DFT results

Within HSE06@PBE, the (010) surface plane of GeSi2 (No. 74) (5.8 Å film, hydrogen-capped) is found to have a conduction band minimum below the vacuum level of 2.9 eV.

Within r2SCAN meta-GGA, MoSe2Te2W (No. 187) is found to have a computed largest eigenvalue gap in the neighborhood of the Fermi level of 0.822 eV and a computed highest occupied to lowest unoccupied eigenvalue gap of 0.822 eV.